DFT results

The recoil ejection of Hf from the surface of bare monoclinic HfO2(001) in a rearranged form (Hf recoil of 41.04 eV, one trajectory, polar 50° from the outward normal, azimuth random among open directions, Hf 0.92 Å below the topmost atom with 5 bonds to surface O atoms, 1.06 nm² cell, 0 K) was studied in r2SCAN molecular dynamics (remark: may be off, as the trajectory didn't conserve energy well), where its outgoing polar angle θ_out of HfO2 at the point of escape equals 78 deg, its lateral center-of-mass kinetic energy of HfO2 upon detachment from the surface equals 12.77 eV, its rovibrational kinetic energy of HfO2 as it clears the surface equals 1.64 eV, its kinetic energy of the substrate when the HfO2 group clears the surface equals 6.15 eV and its displacement of the most displaced slab atom as the departing HfO2 clears the surface equals 2.50 Å.